Computed values

Cd2SnO4 (Pbam) by BEEF-vdW -> enthalpy of formation -1.34 eV atom⁻¹